amorphous InGaZnO4, Zn atom (bonded to 5 O; 3.22 Å from the defect) at interstitial H (charge -1; as H on metal; nearest metals In at 2.1 Å, In at 2.1 Å, Zn at 2.7 Å, Ga at 2.7 Å and In at 2.7 Å)
functional: r2SCAN meta-GGA
remark: not checked against measurements; a learned potential made the glass; usually not the lowest form at this charge; without the cell's charged background, about 0.2 eV higher per unit of positive charge; with the core hole its sign may differ
initial-state Zn 1s binding-energy shift (relative to its element's mean in the defect-free film): -0.06 eV
initial-state Zn 1s binding-energy shift (relative to the same atom without the defect): -0.05 eV